{"compound": "reaction Mo(N(CH3)2)3(NH2)* → Mo(N(CH3)2)2(NH2)* + N(CH3)2* on Mo/N-terminated β-Mo2N(001)", "method": "RPBE//rev-vdW-DF2", "remark": "the barrier may be too low, as DFT didn't follow the whole path", "activation barrier from the adsorbed reactant [eV]": 0.95}
{"compound": "the reaction HF* → F* + H* on Mo(110)", "method": "optB88-vdW//rev-vdW-DF2", "remark": "the same calculation in rev-vdW-DF2 missed its lab check", "activation barrier from the adsorbed reactant [eV]": 0.11, "energy of the transition state relative to the gas-phase reactant [eV]": -0.21}
{"compound": "the reaction SiH2N(C(CH3)(NCH3))(CH3)* → SiHN(C(CH3)(NCH3))(CH3)* + H* on Si-terminated CoSi2(111)", "method": "RPBE//rev-vdW-DF2", "activation barrier from the adsorbed reactant [eV]": 0.45}
{"compound": "cleavage of adsorbed SiCl3OCH(CH2N(CH3)2)(CH3) into surface-bound 1-dimethylamino-2-propoxide and SiCl3 fragments on Ni/Si-terminated NiSi(111)", "system": "dmap: 1-dimethylamino-2-propoxide", "method": "r2SCAN+rVV10//rev-vdW-DF2", "remark": "the same calculation in rev-vdW-DF2 missed its lab check; it probably has a faster way to split; only an estimate, as no saddle converged", "activation barrier from the adsorbed reactant [eV]": 1.28, "energy of the transition state relative to the gas-phase reactant [eV]": -0.42}
{"compound": "surface reaction CH2OH_ads → HCHO_ads + H_ads on single-crystal Co(0001)", "method": "optB88-vdW//rev-vdW-DF2", "remark": "the same calculation in rev-vdW-DF2 missed its lab check", "activation barrier from the adsorbed reactant [eV]": 0.71}
{"compound": "*SiN(C(CH3)(NCH3))(CH3) dissociation to *Me-amd + *Si on Ru(0001)", "system": "Me-amd: N,N'-dimethylacetamidinate", "method": "rev-vdW-DF2", "remark": "this method missed its lab check", "activation barrier from the adsorbed reactant [eV]": 0.33}
{"compound": "surface reaction Ta(NH)Cl4(a) → Ta(NH)Cl3(a) + Cl(a) on the N termination of ε-TaN(10-11)", "method": "RPBE//rev-vdW-DF2", "remark": "a bond is so stretched that an adsorbate may be little more than its pieces; the path may not begin at the reactant's pose", "activation barrier from the adsorbed reactant [eV]": 0.07}
{"compound": "reaction MoH(Cp)* → Mo(Cp)* + H* on Si-terminated hexagonal MoSi2(10-11)", "method": "RPBE//rev-vdW-DF2", "activation barrier from the adsorbed reactant [eV]": 0.69}
{"compound": "the reaction Rh(hfac)(CO)* → Rh(CO)* + hfac* on Rh(211)", "system": "hfac: hexafluoroacetylacetonate", "method": "r2SCAN+rVV10//rev-vdW-DF2", "remark": "the same calculation in rev-vdW-DF2 missed its lab check; the slab's lower magnetic state isn't used", "activation barrier from the adsorbed reactant [eV]": 0.79}
{"compound": "reaction TaCp(CO)2* → Ta(CO)2* + (Cp)* on Si-terminated TaSi2(10-12)", "method": "RPBE//rev-vdW-DF2", "remark": "the surface itself rearranges; DFT didn't follow the whole path", "activation barrier from the adsorbed reactant [eV]": 2.73}
{"compound": "dissociation of adsorbed Pt(CH3) into adsorbed Pt and CH3 on the Si-terminated (011) surface of PtSi (lattice parameters b < a < c)", "method": "rev-vdW-DF2", "remark": "this method missed its lab check; the barrier may be too low, as DFT didn't follow the whole path; an earlier saddle may be higher", "activation barrier from the adsorbed reactant [eV]": 0.36}
{"compound": "reaction Al(N(CH3)2)(EtCp)* → Al(EtCp)* + N(CH3)2* on Al/Ni-terminated NiAl(110)", "method": "rev-vdW-DF2", "remark": "this method missed its lab check", "activation barrier from the adsorbed reactant [eV]": 0.69}